Calculated properties

r2SCAN ΔSCF on r2SCAN+rVV10 geometries gives a surface Si atom (bonded to 3 Si, and to Si of the adsorbate; 0.4 Å below the adsorbate-free surface's top heavy atom; one of 2 alike) beside reacted SiCl2 (split into ClSi (on Si) and Cl (on Si)) on bare Si(100), with buckled dimers (p(2×2)) (coverage 0.85 per nm²) (remark: its lab check passed, but had no case like this; other products may be lower) a core-level Si 2p3/2 binding energy (from the vacuum level of the adsorbate-free surface, calibrated to one measured line) of 104.52 eV, a core-level Si 2p3/2 binding-energy shift (relative to the substrate's own line) of 0.28 eV, an initial-state part of the Si 2p3/2 shift (relative to the substrate's own line) of 0.41 eV and a final-state (screening) part of the Si 2p3/2 shift (relative to the substrate's own line) of -0.13 eV.